* TbS2 (P21/c), at 300 K: r²SCAN lattice heat conductivity 2.9 W/m·K, κ_L (isotopically pure) 2.9 W/m·K, lattice thermal conductivity including grain-boundary scattering (100 nm grains) 2.1 W/m·K, phonon thermal diffusivity 1.5 mm²/s, C_V/V 1.87 MJ/(m³ K), specific-heat-weighted anharmonic phonon linewidth in percent of frequency 1.9
* Eu2HoTaO6 (P21/c): r²SCAN rms displacement of Eu along the a axis at 298 K 0.085 Å, rms displacement of Eu along the b axis at 298 K 0.084 Å, Eu c-axis RMS displacement at 298 K 0.084 Å, rms displacement of Ho along the a axis at 298 K 0.065 Å, rms displacement of Ho along the b axis at 298 K 0.063 Å, Ho c-axis RMS displacement at 298 K 0.064 Å
* bismuth tungsten oxide (Bi14WO24) (#1): r²SCAN RI for light linearly polarised in the direction θ = 77° (from z), φ = 84° (from x) 2.256, RI for light linearly polarised in the direction θ = 88° (from z), φ = −7° (from x) 2.260, RI for light linearly polarised in the direction θ = 13° (from z), φ = −104° (from x) 2.279
* hafnium molybdenum phosphide (HfMoP) (#189): PBEsol with spin–orbit coupling energy below which phonons contribute half of the electrical resistivity at 77 K 16 meV
* Sr2FeF7 (P21/c): r²SCAN+U (remark: without LO-TO splitting) maximum zone-center phonon frequency (no LO-TO splitting) 490 1/cm
* strontium phosphide (SrP3) (#12), hole carriers: HSE06 with spin–orbit coupling peak thermoelectric power factor per relaxation time at room temperature 6.6 ×10¹⁰ W/(m K² s), peak thermoelectric power factor per relaxation time at 600 K 18 ×10¹⁰ W/(m K² s), peak thermoelectric power factor per relaxation time at 900 K 28 ×10¹⁰ W/(m K² s)
* MgBeTe2 (Pmn21), at 600 K: r²SCAN+rVV10 lattice thermal conductivity along the a axis within a single 100 nm grain 4.4 W/m·K, κ_L along b in a single 100 nm grain 3.2 W/m·K, grain-interior phonon thermal conductivity parallel to c at 100 nm grain size 3.2 W/m·K
* zinc tungsten nitride (ZnWN2) (#186): r²SCAN volume 10.6 Å³ per atom